First-principles data

| compound | space group | case | theory | remark | result |
|---|---|---|---|---|---|
| Ir(111) with one fcc-bound O atom per four top-layer Ir atoms (2×2 periodicity) | - | Cl atom (in Cl2Si; bonded to Si, and to Ir of the surface) of reacted SiHCl3 (split into Cl2Si (on Ir and O), H (on O) and Cl (on Ir)), adsorption density 0.98 nm⁻² | PBEsol ΔSCF on r2SCAN+rVV10 geometries | not checked against measurements; other products may be lower | Cl 2p3/2 XPS chemical shift referenced to Cl bonded to Si in the free SiHCl3 molecule after addition of the adsorbate-free surface's work function -1.89 eV |
| monoclinic hafnia | P2_1/c, no. 14 | N on the O site, lowest-energy configuration for each charge state | DD-r2SCAN | not checked against measurements | relaxation volume in charge state -1 with the Fermi level at the valence band maximum 3.6 Å3; relaxation volume of the defect with charge -1, electron chemical potential at the CBM 2.3 Å3; strain derivative of the defect formation energy, dE_f/dε, for biaxial tension in the (001) plane, q = -1, EF at the VBM -58 meV/%; first derivative of the defect formation energy with respect to tensile strain, [100] uniaxial stress, q = -1, Fermi level pinned at the top of the valence band -64 meV/% |
| borophosphosilicate glass with three B and two P to 14 Si (modelled as Si28B6P4O75) | - | one H2 molecule, at one cell's bottleneck, in a ring of 4 Si, 1 B, 2 P and 7 O atoms, centred 1.96 Å from the nearest atom of the undisturbed glass, closest contact H to O 2.35 Å | PBE0-D3(BJ) on r2SCAN+rVV10 geometries | not checked against measurements; the glass is a bond-switching model | permeation activation energy EP (maximum along the most favorable pathway through the glass, measured from the free gas) 0.48 eV; migration barrier from the lowest-energy site to the highest saddle point on the most favorable path through the glass 0.63 eV |
| interstitial H near the Si(001)/Si3N4 interface | - | 1.6 Å into the Si from interface 2, bonded to 2 Si at charge +1, bonded to 1 Si at charge -1 | DFT-HSE06 | one site in one model; one charge is only metastable; this method missed its lab check | energy of the +1/0 charge transition level above the valence-band maximum of silicon 1.24 eV; trap depth below the Si conduction band, +1/0 transition -0.12 eV; Et − Ev (+1/0), a-Si3N4 2.67 eV; (+1/0) charge transition level below the CBM of amorphous Si3N4 1.78 eV |